Computed values

Formula & Symmetry & System & Method & Remark & Result \\
\hline
hexagonal vanadium nitride & P-6m2 & on the lattice of NbN & PBEsol & doubtful & DOS near E_F (about ±0.2 eV) 0.199 states/eV per atom \\
hexagonal Rb₂VCS & P-6m2 & - & RPBE & - & DOS near E_F (about ±0.2 eV) 0.615 states/eV per atom; spin polarization P close to the Fermi level 57.05 %; maximum local spin moment 1.567 μ_B \\
orthorhombic Ta₂TiSi₆ & C222 & -3% uniaxial strain along [010], other dimensions held & PBE & - & DOS near E_F (about ±0.2 eV) 0.224 states/eV per atom \\
tetragonal HfWC₂ & P4/mmm & - & PBE & - & DOS near E_F (about ±0.2 eV) 0.360 states/eV per atom; Fermi velocity averaged over the Fermi surface 7.610 10⁵ m/s; Hill shear modulus 199.9 GPa; VRH Young's modulus 490.9 GPa; elastic modulus C11 536.5 GPa; elastic modulus C12 241.3 GPa \\
Ti3Nb2N5 & Immm & +2% biaxial strain in the (001) plane, other dimensions held & PBE & - & DOS near E_F (about ±0.2 eV) 0.489 states/eV per atom \\
monoclinic Ti₃IrSi₄ & Pm & -2.25% uniaxial strain along [100] & r²SCAN+D3(BJ)-ATM & - & DOS near E_F (about ±0.2 eV) 0.546 states/eV per atom; strain energy per atom 5.607 meV/atom; uniaxial stress (tension positive) -5.556 GPa \\
tetragonal LaAuAl₃ & I4mm & - & AM05 & - & DOS near E_F (about ±0.2 eV) 0.257 states/eV per atom \\
trigonal CuAgInSn & P3m1 & +3% biaxial strain in the (10-10) plane, other dimensions held & r2SCAN & - & DOS near E_F (about ±0.2 eV) 0.376 states/eV per atom; Fermi velocity averaged over the Fermi surface 9.561 10⁵ m/s \\
rhombohedral MnVO₃ & R-3 & at 3 GPa & PBE & doubtful & DOS near E_F (about ±0.2 eV) 0.379 states/eV per atom; spin polarization P close to the Fermi level -78.40 % \\
TaW & Cmmm & +1% uniaxial strain along [010] & PBE & - & DOS near E_F (about ±0.2 eV) 0.749 states/eV per atom; Fermi velocity averaged over the Fermi surface 6.362 10⁵ m/s; strain energy per atom 1.199 meV/atom; uniaxial stress (tension positive) 2.292 GPa \\
SnGe & I-4m2 & -0.5% biaxial strain in the (110) plane & LDA (VWN) & - & DOS near E_F (about ±0.2 eV) 0.459 states/eV per atom; Fermi velocity averaged over the Fermi surface 12.15 10⁵ m/s \\
orthorhombic ScNbH₂ & Pmmm & +0.8% uniaxial strain along [100] & PBEsol & - & DOS near E_F (about ±0.2 eV) 0.467 states/eV per atom; strain energy per atom 0.526 meV/atom; uniaxial stress (tension positive) 1.552 GPa \\
orthorhombic Ni₃Cu₃Sn₂ & Pmm2 & -0.5% uniaxial strain along [001] & PBE & - & DOS near E_F (about ±0.2 eV) 0.513 states/eV per atom \\
tetragonal silicon diselenide & P4₂/mnm & - & PBE+D3(BJ) & - & DOS near E_F (about ±0.2 eV) 0.216 states/eV per atom \\
monoclinic Co₂Ni₂GeSi₃ & Pm & +2.4% biaxial strain in the (001) plane & r2SCAN & - & DOS near E_F (about ±0.2 eV) 0.347 states/eV per atom \\
trigonal Ga₃AlN₃P & P3m1 & - & PBEsol & - & DOS near E_F (about ±0.2 eV) 0.061 states/eV per atom \\
tetragonal Nb₂CN & P4/mmm & +4.5% shear strain between [001] and [110] & PBEsol & doubtful: the differences between the cells may be largely numerical noise or rounding & DOS near E_F (about ±0.2 eV) 0.451 states/eV per atom \\
cubic Ru₃Al & Fm-3m & - & PBE & - & DOS near E_F (about ±0.2 eV) 1.251 states/eV per atom; Fermi velocity averaged over the Fermi surface 1.789 10⁵ m/s \\
layered perovskite Sr₂MoO₄ & I4/mmm & +3% biaxial strain in the (001) plane & vdW-DF & - & DOS near E_F (about ±0.2 eV) 0.532 states/eV per atom \\
RuNiGe4 & R-3m & on the lattice of RuNiSi4 & vdW-DF-cx & - & DOS near E_F (about ±0.2 eV) 0.362 states/eV per atom \\
tetragonal SnAl₇ & P4/mmm & - & r2SCAN & doubtful & DOS near E_F (about ±0.2 eV) 0.365 states/eV per atom \\
L12 PdCu3 & Pm-3m & - & RPBE & - & DOS near E_F (about ±0.2 eV) 0.373 states/eV per atom; Fermi velocity averaged over the Fermi surface 7.132 10⁵ m/s \\
hexagonal AuBSi & P6₃/mmc & on the lattice of AgBSi & RPBE & - & DOS near E_F (about ±0.2 eV) 0.178 states/eV per atom \\
orthorhombic MnHg₂Pb₂ & Fmmm & - & PBEsol & - & DOS near E_F (about ±0.2 eV) 0.616 states/eV per atom; spin polarization P close to the Fermi level -12.32 %; maximum local spin moment 2.826 μ_B \\